RPBE ΔSCF on r2SCAN+rVV10 geometries gives a surface Mo atom (bonded to H and 10 Mo, and to Si of the adsorbate; level with the adsorbate-free surface's top heavy atom; one of 2 alike) beside reacted SiH3Cl (split into SiH2 (on Mo), H (on Mo) and Cl (on Mo)) on bare Mo(110) (coverage 0.89 per nm²) (remark: its lab check passed, but had no case like this; other products may be lower) a core-level Mo 3d5/2 binding energy (from the Fermi level, calibrated to one measured line) of 227.62 eV and a core-level Mo 3d5/2 binding-energy shift (relative to the substrate's own line) of -0.28 eV.